According to DFT (r2SCAN), Sr3Ge5 (No. 189) has a mean atomic volume of 26.9 A^3/atom. According to r²SCAN+U+rVV10, FeIBr (No. 2) has a mean atomic volume of 33.2 A^3/atom. According to DFT (r2SCAN), La3Mn2Ge7 (No. 65) has a mean atomic volume of 21.4 A^3/atom. At the DFT (r2SCAN) level, BaAg3Al2 (No. 63) shows a mean atomic volume of 22.4 A^3/atom. According to DFT (r2SCAN), LaAuZnGe2 (I-4m2) has a mean atomic volume of 20.3 A^3/atom. According to DFT (r2SCAN), Ca2Pd4GaSn3 (No. 115) has a mean atomic volume of 21.4 A^3/atom. According to DFT (r2SCAN), Y2CuAu (No. 38) has a mean atomic volume of 22.8 A^3/atom. At the r²SCAN+rVV10 level, C6H17GeN3S3 (No. 2) shows a mean atomic volume of 9.6 A^3/atom. According to r²SCAN+U+rVV10, TiI2Cl (No. 63) has a mean atomic volume of 33.3 A^3/atom. At the DFT (r2SCAN) level, K2AgRhF6 (No. 225) shows a mean atomic volume of 15.9 A^3/atom. According to DFT (r2SCAN), InV4Se8 (No. 166) has a mean atomic volume of 22.9 A^3/atom. At the DFT (r2SCAN) level, Mg3IrBi (No. 51) shows a mean atomic volume of 21.7 A^3/atom.